Calculated properties

According to DFT-PBEsol, monoclinic Ca3Ni2Sn4 (space group C2/m, monoclinic) has an average volume per atom of 23.1 Å³/atom.
According to DFT-r2SCAN, rhombohedral Sc4Co2Cu(10-11) (space group R-3m, rhombohedral) (11.2 Å film) has a γ_surf of 1.67 J/m².